DFT results

At the r2SCAN level, orthorhombic Ni8Bi8O23 (Pmn21, #31) shows a mass per unit volume of 8.49 g cm⁻³, an E_hull (compound itself excluded from the hull) of 69 meV per atom and an atomization energy per atom of 4.23 eV atom⁻¹.

At the r2SCAN+rVV10 level, cubic La7Te8 (P4332, #212) shows a mass per unit volume of 6.20 g cm⁻³, an E_hull (compound itself excluded from the hull) of 8 meV per atom, an atomization energy per atom of 5.16 eV atom⁻¹ and a D(EF) of 0.48 per eV per atom.

At the r2SCAN level, AgZn2InS4 (I-42m) shows a mass per unit volume of 4.56 g cm⁻³, an E_hull (compound itself excluded from the hull) of 18 meV per atom and an atomization energy per atom of 3.26 eV atom⁻¹.

According to r2SCAN, monoclinic V3TlO8 (P21/m, #11) has a mass per unit volume of 4.76 g cm⁻³, an E_hull (compound itself excluded from the hull) of 7 meV per atom and an atomization energy per atom of 5.57 eV atom⁻¹.

At the r2SCAN+rVV10 level, monoclinic RuFeTe2Se2 (Pm, #6) shows a mass per unit volume of 8.05 g cm⁻³, an E_hull (compound itself excluded from the hull) of 66 meV per atom and an atomization energy per atom of 3.99 eV atom⁻¹.

According to r2SCAN, BaNd3CuTe4 (R3m) has a mass per unit volume of 6.56 g cm⁻³, an E_hull (compound itself excluded from the hull) of 214 meV per atom and a D(EF) of 0.42 per eV per atom.

At the r2SCAN level, orthorhombic Zr2GeO6 (Pbcn, #60) shows a mass per unit volume of 6.05 g cm⁻³, an E_hull (compound itself excluded from the hull) of 49 meV per atom and an atomization energy per atom of 6.65 eV atom⁻¹.

At the r2SCAN level, orthorhombic AuGdO3 (Pbcm, #57) shows a mass per unit volume of 9.70 g cm⁻³, an E_hull (compound itself excluded from the hull) of -28 meV per atom and an atomization energy per atom of 5.23 eV atom⁻¹.

At the r2SCAN level, tetragonal In5Pd4Ni (P4/mmm, #123) shows a mass per unit volume of 10.36 g cm⁻³, an E_hull (compound itself excluded from the hull) of 35 meV per atom, an atomization energy per atom of 3.78 eV atom⁻¹ and a D(EF) of 0.33 per eV per atom.

At the r2SCAN level, orthorhombic MgSiN2 (Pmc21, #26) shows a mass per unit volume of 3.16 g cm⁻³, an E_hull (compound itself excluded from the hull) of 73 meV per atom and an atomization energy per atom of 5.29 eV atom⁻¹. In the lab, MgSiN2 (Pna21) shows a density of 3140 kg/m³ (ceramic, 300 K).

According to r2SCAN, orthorhombic HfY2O2N2 (Pbam, #55) has a mass per unit volume of 7.49 g cm⁻³ and an atomization energy per atom of 7.02 eV atom⁻¹.

At the r2SCAN level, triclinic GaP3N6 (P1, #1) shows a mass per unit volume of 3.66 g cm⁻³, an E_hull (compound itself excluded from the hull) of 41 meV per atom and an atomization energy per atom of 4.61 eV atom⁻¹.